DFT results

Calculations on Zr2Co3Si in P63/mmc with r2SCAN meta-GGA yield an interband ε2 (0.5 eV) of 64, an interband ε2 (0.75 eV) of 53, an interband ε2 (1 eV) of 53, an interband ε2 (1.25 eV) of 43, an interband ε2 (1.5 eV) of 39 and an interband ε2 (2 eV) of 24.
Calculations on Sr2Cu4InGe3 in P-4m2 with r2SCAN meta-GGA yield an interband ε2 (0.5 eV) of 66, an interband ε2 (0.75 eV) of 31, an interband ε2 (1 eV) of 20, an interband ε2 (1.25 eV) of 19, an interband ε2 (1.5 eV) of 16 and an interband ε2 (2 eV) of 11.
Calculations on Pd3RhSn4 in Pm with r2SCAN meta-GGA yield an interband ε2 (0.5 eV) of 40, an interband ε2 (0.75 eV) of 29, an interband ε2 (1 eV) of 29, an interband ε2 (1.25 eV) of 25, an interband ε2 (1.5 eV) of 23 and an interband ε2 (2 eV) of 22.
Calculations on Mn3FeIr4 in Pmmm with r2SCAN meta-GGA yield an interband ε2 (3 eV) of 28 and an interband ε2 (5 eV) of 7.7.
With r2SCAN+rVV10, we obtain for Ba2RhCuN in P4/mmm an interband ε2 (0.5 eV) of 2.5, an interband ε2 (0.75 eV) of 7.4, an interband ε2 (1 eV) of 9.5, an interband ε2 (1.25 eV) of 18, an interband ε2 (1.5 eV) of 13 and an interband ε2 (2 eV) of 13.
With r2SCAN meta-GGA, we obtain for BaMgPd2 in R-3m an interband ε2 (3 eV) of 8.2 and an interband ε2 (5 eV) of 3.2.
Calculations on ScZr2P2 in P4/mbm with r2SCAN meta-GGA yield an interband ε2 (3 eV) of 15 and an interband ε2 (5 eV) of 11.
With r2SCAN meta-GGA, we obtain for Al2Au3NiZr2 in P3m1 an interband ε2 (0.5 eV) of 43, an interband ε2 (0.75 eV) of 22, an interband ε2 (1 eV) of 23, an interband ε2 (1.25 eV) of 20, an interband ε2 (1.5 eV) of 17 and an interband ε2 (2 eV) of 18.
Calculations on Hf3Ir2Ga3 in P-62m with r2SCAN meta-GGA yield an interband ε2 (3 eV) of 16 and an interband ε2 (5 eV) of 12.
With r2SCAN meta-GGA, we obtain for BaPdSn6 in P4/mmm an interband ε2 (3 eV) of 16 and an interband ε2 (5 eV) of 5.5.
With r2SCAN meta-GGA, we obtain for CoPt3 in Pmm2 an interband ε2 (0.5 eV) of 128, an interband ε2 (0.75 eV) of 76, an interband ε2 (1 eV) of 55, an interband ε2 (1.25 eV) of 41, an interband ε2 (1.5 eV) of 34 and an interband ε2 (2 eV) of 24.
With r2SCAN meta-GGA, we obtain for Y2CoGe in Amm2 an interband ε2 (3 eV) of 9.3 and an interband ε2 (5 eV) of 7.9.